Q: What does GGA-PBEsol give for SiTiC (Cmmm) (remark: without LO-TO splitting)?
A: The highest phonon wavenumber at q = 0 (without LO–TO splitting) is 754 1/cm.

Task: estimate the GGA-PBEsol result for hexagonal ordered TaAs$_{0.5}$P$_{0.5}$ (P$\bar{6}$m2) (remark: doubtful).
Answer: electron-phonon resistivity at 300 K 20.6 μΩ-cm